Calculated properties

compound & system & method & remark & result \\
\hline
pristine AlN (10-10) facet & Cl atom (in BCl2; bonded to B) of reacted BCl3 (split into BCl2 (on Al and N) and Cl (on Al)), at a coverage of 1.08/nm² & r2SCAN+rVV10 & other products may be lower & bond length Cl-B 1.79 Å; height above the adsorbate-free surface's top heavy atom 2.2 Å \\
uncovered (111) face of copper & Cl atom (bonded to B, and to Cu of the surface; one of 3 alike) of intact adsorbed BCl3, at a coverage of 1.14/nm² & r2SCAN+rVV10 & - & bond length Cl-B 1.87 Å; bond length Cl-Cu (to the surface) 2.45 Å; height above the adsorbate-free surface's top heavy atom 2.5 Å \\
pristine (0001) facet of β-phase Si3N4 & Cl atom (bonded to B, and to Si of the surface; one of 3 alike) of intact adsorbed BCl3, at a coverage of 0.67/nm² & r2SCAN+rVV10 & the surface is metastable, as it has a lower form; at best metastable, as a reacted form is lower & bond length Cl-B 1.89 Å; bond length Cl-Si (to the surface) 2.37 Å; height above the adsorbate-free surface's top heavy atom 1.9 Å \\